DFT results

- thermal (plasma-free) ALD of Ir on Ir(111), IrCl3 + (CH3)3CNH2 chemistry, doses: 10 Pa for 2 s then 100 Pa for 10 s, with 5 s purges: a mean-field microkinetic model on r²SCAN+rVV10//rev-vdW-DF2 (worse than guessing on published processes) (remark: this model missed its lab check; unlimited, CVD-like growth from an endless supply of gas) net per-cycle Ir growth at 300 °C 1.9 atoms/nm²